Simulation summary

Q: What does r2SCAN give for Y6SnP2S3 (space group C2/m)?
A: The elastic constant C11 is 177 GPa, the elastic constant C12 is 34.1 GPa, the elastic constant C13 is 30.8 GPa, the elastic constant C22 is 140 GPa, the elastic constant C23 is 71.8 GPa and the elastic constant C33 is 148 GPa.

Task: estimate the r2SCAN result for CeHf7O16 (space group P-1).
Answer: elastic constant C11 353 GPa, elastic constant C12 168 GPa, elastic constant C13 154 GPa, elastic constant C22 351 GPa, elastic constant C23 167 GPa and elastic constant C33 255 GPa

Q: What does r2SCAN give for hexagonal CaH2?
A: The elastic constant C11 is 104 GPa, the elastic constant C12 is 60.0 GPa, the elastic constant C13 is 22.3 GPa, the elastic constant C33 is 64.5 GPa and the elastic constant C44 is 48.2 GPa.

Q: What does r2SCAN give for α-AgVO3 (space group C2/c)?
A: The elastic constant C11 is 49.7 GPa, the elastic constant C12 is 33.7 GPa, the elastic constant C13 is 46.6 GPa, the elastic constant C22 is 38.5 GPa, the elastic constant C23 is 34.3 GPa and the elastic constant C33 is 110 GPa.

Q: What does r2SCAN+rVV10 give for Sc3SbTe2 (space group C2/c, no. 15)?
A: The elastic constant C46 is 22.1 GPa.

Q: What does r2SCAN give for the vanadium palladium carbide V2Pd2C (space group R-3m, no. 166)?
A: The elastic constant C11 is 318 GPa, the elastic constant C12 is 145 GPa, the elastic constant C13 is 136 GPa, the elastic constant C33 is 359 GPa, the elastic constant C44 is 67.9 GPa and the elastic constant C14 is 18.4 GPa.

Q: What does r2SCAN give for InHfTaO6 (space group P-31c)?
A: The elastic constant C11 is 354 GPa, the elastic constant C12 is 162 GPa, the elastic constant C13 is 115 GPa, the elastic constant C33 is 202 GPa, the elastic constant C44 is 78.5 GPa and the elastic constant C15 is -3.5 GPa.

Task: estimate the r2SCAN result for Cs3Mo2O7Br (space group P63/mmc).
Answer: elastic constant C11 31.3 GPa, elastic constant C12 14.6 GPa, elastic constant C13 17.3 GPa, elastic constant C33 61.2 GPa and elastic constant C44 12.3 GPa